Computed values

[HSE06] Ru3CoNiAl5 (110) surface (#99), 6.3 Å thin film: E_vac − EF = 4.8 eV
[r2SCAN+SOC] MoPd7 (100) surface (#139), 7.8 Å thin film: E_vac − EF = 4.9 eV
[EV93] YScTe (#129): electronic density of states near the Fermi level (within about 0.4 eV) = 0.837 states/eV per atom
[r2SCAN+D3(BJ)] NbWS4 (#8), Ta_Nb (site 1 of 2), 1/6 substitution: electronic density of states near the Fermi level (within about 0.4 eV) = 0.348 states/eV per atom
[PBEsol] WMo3 (Fm-3m), (110) surface, 8.9 Å film: surface energy = 3.3 J/m²
[SevenNet-l3i5 (machine-learned potential)] TaNb2Mo3 (#35): minimum optical phonon frequency ω_min at the Γ point (imaginary modes negative) = 39.03 1/cm
[BLYP] LiAuS2 (100) surface (#12), 13.4 Å thin film: conduction band minimum below the vacuum level = 5.2 eV
[TM] Ti2VSi2Ge (#65): electronic density of states near the Fermi level (within about 0.4 eV) = 0.657 states/eV per atom
[r2SCAN] Y3Ru2Au (P4/mmm), Cd substituting for Au, 1 in 4: energy of substitution = 1.1 eV
[r2SCAN] La5Sn3Br (#193), V_Sn^0, 36 atoms/cell: electronic density of states near the Fermi level (within about 0.4 eV) = 0.830 states/eV per atom
[PET-MAD-S 1.6 (machine-learned potential)] WSi4C5 (R3m), V substituting for W, 1 in 4: energy of substitution = -1.1 eV
[r2SCAN] Nb4Co4SiGe3 (#215): cell volume per atom = 15 Å3/atom
[PBEsol] Y2GaSi2, (100) surface slab, thickness ≈ 8 Å, indices referred to the ordered cell, Tb substituted for the outermost Y: electronic density of states near the Fermi level (within about 0.2 eV) = 1.976 states/eV per atom, spin polarisation in the vicinity of the Fermi level = -67.66 %, maximum local spin moment = 5.814 μB
[PBEsol] K8NaLi3P4 (#44): mean separation ⟨d⟩ between lithium and its 3 closest neighbors = 2.812 Å
[r2SCAN] Sc4CoPd2Zn (R-3m), neutral Sc vacancy (next to 1 Co, 4 Pd, 6 Sc and 3 Zn), 32-atom cell: average displacement of first-nearest-neighbor atoms away from the defect site = -0.198 Å, greatest distance moved by any host atom = 1.042 Å
[r2SCAN] tungsten diarsenide (WAs2) (#12), Mn_W, 1/12 substitution: a = 9.110 Å, lattice parameter b = 3.363 Å, cell length c = 7.685 Å, average nearest-neighbor distance at the 11-coordinate dopant site = 2.829 Å, relative change in volume per atom = 0.347 %